Simulation summary

The reaction Hf* + 4 F* + NH3(g) → Hf vacancy + HfF4(NH3)(g) at a top Hf atom (originally bonded to 6 F) on non-crystalline HfOF2 (1.39 nm² cell) was studied in rev-vdW-DF2//r2SCAN+rVV10 (remark: not checked against measurements; one site of one small amorphous model), where its overall energy of reaction per atom etched equals 1.26 eV. Within harmonic transition-state theory on r2SCAN+rVV10//rev-vdW-DF2, SiH4* → SiH3* + H* on acac-precovered Mo(110) (2.3 acac/nm²) (1.75 nm² cell, acac: acetylacetonate) (remark: the same calculation in rev-vdW-DF2 missed its lab check on clean surfaces' barriers; an adsorbed state may be short-lived; it may split as it lands; the layer has a lower arrangement that the search missed; no saddle, as the path falls straight to the products) is found to have a log10 k_fwd (s⁻¹) at 200 °C of 12.1, a log10 k_fwd (s⁻¹) at 300 °C of 12.2 and a log10 k_fwd (s⁻¹) at 400 °C of 12.3.